Computed values

Ti$_{2}$PtAu (P4/mmm, #123) by DFT (r2SCAN) (remark: metallic, and in good metals electrons carry most of the heat) => bulk over shear modulus 2.34, longitudinal sound speed 4.69 km/s, transverse sound speed 2.45 km/s, mean sound speed 2.74 km/s, Debye temperature 323 K, minimum lattice thermal conductivity 0.84 W/(m K)
Er$_{6}$Ni$_{2}$Ga (Immm, #71) by DFT (r2SCAN) (remark: metallic, and in good metals electrons carry most of the heat) => bulk over shear modulus 2.33, longitudinal sound speed 3.32 km/s, transverse sound speed 1.73 km/s, mean sound speed 1.94 km/s, Debye temperature 202 K, minimum lattice thermal conductivity 0.46 W/(m K)